Calculated properties

Calculations on CuZn2AlSe4 (I-42m) with an optimally tuned hybrid (PBE-based) yield a tuned SR EXX fraction of 35.0 % and a spread of the Wannier function used for tuning of 2.85 Å².